Calculated properties

| Compound | Space group | System | Theory | Remark | Result | expt. |
|---|---|---|---|---|---|---|
| LaZrGe | I4/mmm | neutral Zr vacancy defect, supercell size: 30 atoms, reference: pure elements | PBEsol | - | formation energy 1.57 eV | - |
| Mg₂InBi | Pmmn | - | HSE06 | doubtful: it includes the strain energy of another functional's geometry | formation energy -0.09 eV per atom | - |
| Zr₄CO | P2/m | neutral C self-interstitial, supercell size: 24 atoms, reference: pure elements | r2SCAN | - | formation energy -2.12 eV | - |
| RhCu₂In | I4̄m2 | neutral Cu-on-Rh antisite, supercell size: 32 atoms, reference: pure elements | PBEsol | - | formation energy 0.58 eV | - |
| iron tetraboride | P6₃/mmc | B-site Ga (7-fold site), 1 in every 32 substituted | PBEsol | - | lattice constant a 2.896 Å; lattice constant c 10.05 Å; mean distance from the doped site to its 7 nearest neighbours 2.119 Å; change in volume per atom 4.014 % | - |
| AlVNb₂O₈ | Cm | - | PET-OMat-S (machine-learned potential) | - | shear modulus (Hill average) 64.04 GPa; Young's modulus (Hill average) 169.9 GPa; highest zone-centre vibration of the computed cell 887.1 cm⁻¹; energy of mixing from AlNbO4 and VNbO4 in the C2/m structure 9.779 meV/atom; Poisson's ratio (Hill average) 0.327; longitudinal speed of sound in a polycrystal 7.676 km/s | - |
| Ga₃Al₅P₈ | Amm2 | P-site Si (site 5 of 6), 1 in every 16 substituted | HSE06 | - | calculated widest gap near the Fermi level 1.341 eV; calculated gap between filled and empty levels 0.000 eV; largest spin moment on one atom 0.165 μB | - |
| purple plague (AuAl2) | Fm-3m | Hf substituting for Au, 1 in 16 | r2SCAN | - | mean distance from the doped site to its 8 nearest neighbours 2.880 Å; change in volume per atom 0.750 % | - |
| Cu₂Ge₃O₈(100) surface | C2/m | 9.6-Å-thick slab | r2SCAN+D3(BJ) | not the ground state | ionization potential 6.18 eV | - |
| Nb8Ir | Fmmm | - | LDA | - | density of states within about 0.2 eV of the Fermi level 0.842 states/eV per atom | - |
| Hf₃Rh₂NiGa₃ | P6̄2m | - | PET-OMat-S (machine-learned potential) | - | volume 16.4 Å³ per atom | - |
| MnSbTe | - | neutral Te-on-Sb antisite in a sheet, 36 atoms per supercell | PBEsol | - | density of states within about 0.4 eV of the Fermi level 0.561 states/eV per atom; spin polarisation near the Fermi level -14.50 %; net spin moment of the cell 28.65 μB; largest spin moment on one atom 2.626 μB | - |
| Cd3SSe2 | Cc | (010) surface, 6.4 Å film | PBEsol | - | ionization potential 5.65 eV | - |
| LN-type zinc metastannate | - | Sn-site Te, 1 in every 8 substituted | HSE06 | - | calculated widest gap near the Fermi level 2.085 eV; calculated gap between filled and empty levels 2.085 eV | undoped ZnSnO3 (R3c): band gap = 3.4 eV |
| SrCa₅O₆ | C2/m | - | SevenNet-l3i5+D3(BJ) (machine-learned potential) | - | bulk modulus 105 GPa | - |
| L12 MnNi3 | Pm-3m | Sn substituting for Mn, 12.5% Sn | PBEsol | - | density of states within about 0.4 eV of the Fermi level 1.096 states/eV per atom; spin polarisation near the Fermi level 12.87 %; net spin moment of the cell 33.26 μB; largest spin moment on one atom 3.186 μB | - |
| Ta₃In | P4/mmm | - | PBEsol | - | density of states within about 0.2 eV of the Fermi level 0.556 states/eV per atom; mean Fermi velocity 3.684 10⁵ m/s; shear modulus (Hill average) 80.20 GPa; Young's modulus (Hill average) 207.8 GPa; elastic constant C11 255.2 GPa; elastic constant C12 151.8 GPa | - |
| Fe₃Co₂PtNi₆ | P3m1 | Ni-site Ag (site 2 of 6), Ag doping level: 5.56% | r2SCAN | - | density of states within about 0.4 eV of the Fermi level 0.983 states/eV per atom; spin polarisation near the Fermi level -71.28 %; net spin moment of the cell 50.14 μB; largest spin moment on one atom 3.020 μB | - |
| CdSnAsSb | R3m | - | PET-OMat-S (machine-learned potential) | - | lowest optical phonon at the zone centre (negative if imaginary) 33.69 cm⁻¹ | - |
| TaRhNiZn | I-4m2 | (100) surface, 5.8 Å film | PBEsol | - | surface energy 2.53 J/m² | - |
| PtRh₂S₄ | I4₁/amd | - | r2SCAN+SOC | - | density of states within about 0.4 eV of the Fermi level 0.494 states/eV per atom | - |
| Zr₂PdAl₂ | P4/mbm | - | EAM (force field) | - | lowest optical phonon at the zone centre (negative if imaginary) -37.97 cm⁻¹ | - |
| Co₂HfSi₂ | Fmmm | - | HSE06 | - | volume 13.0 Å³ per atom | - |
| TiTaCo₂Al₄ | Pmm2 | neutral Co-on-Ta antisite, 32 atoms per supercell | vdW-DF3-opt2 | - | density of states within about 0.4 eV of the Fermi level 0.590 states/eV per atom | - |
| Pt₆ZnSb | Fm3̄m | neutral Pt vacancy defect, 32 atoms per supercell | PBEsol | - | density of states within about 0.4 eV of the Fermi level 0.534 states/eV per atom | - |
| Ge₃P₄ | P4̄3m | Ge-site B, 1 in every 24 substituted | BLYP+D3(BJ)-ATM | - | substitution energy 0.66 eV | - |
| CrPd₄Au₄ | I4/mmm | - | MACE-MPA-0 (machine-learned potential) | not the ground state | shear modulus (Hill average) 41.48 GPa; Young's modulus (Hill average) 113.0 GPa; elastic constant C11 201.8 GPa; elastic constant C12 90.25 GPa; elastic constant C13 120.2 GPa; elastic constant C33 169.0 GPa | - |
| RuCoNi₂(112̄0) surface | P6̄m2 | 6.4-Å-thick slab | WC | - | density of states within about 0.2 eV of the Fermi level 1.507 states/eV per atom; spin polarisation near the Fermi level -44.07 %; largest spin moment on one atom 1.913 μB | - |
| Ti₂Ta | P2₁/m | Ti-site Ag (site 1 of 8), 1 in every 32 substituted | r2SCAN | - | density of states within about 0.4 eV of the Fermi level 1.357 states/eV per atom | - |
| V2Sn3Te10 | C2/m | - | PBEsol | - | lattice constant a 14.45 Å; lattice constant b 3.806 Å; lattice constant c 15.70 Å; density 6.812 g/cm³; mean distance to the nearest neighbour 2.761 Å; β of the conventional cell 101.8 ° | - |
| BeZn₃S₂Se₂(112̄0) surface | R3m | 3.8-Å-thick slab | HSE06 | - | surface energy 0.30 J/m² | - |
| Ba₂NF(101̄0) surface | R3̄m | 10.2-Å-thick slab | r2SCAN+D3(BJ) | - | surface energy 0.92 J/m² | - |